crystal; space group; system; theory; result
B5P3As2; R3m; -; r2SCAN; volume 12.5 Å3/atom
Mn2FeO3; P-3m1; -; SevenNet-0 (machine-learned potential); lowest Γ-point phonon frequency excluding acoustic modes (imaginary reported as negative) -108.0 cm-1
As4N3F3; C2/m; -; PBE; formation energy from the elements -0.39 eV atom⁻¹
In4P2NSb; R3m; +0.5% (0001) biaxial strain; WC; "electronic DOS in a window of about ±0.2 eV centered on the Fermi energy 0.126 states/eV per atom; E(ε) − E(0) 0.454 meV atom⁻¹; mean in-plane stress σ_∥ (positive = tensile) 0.561 GPa"